Computed values

Formula & Theory & Energy relative to the quartz analog [kJ/mol per T] \\
\hline
CAN-structured SiO2 molecular sieve under 8 bar at 346 K & PBE-D3(BJ) & 10.4 \\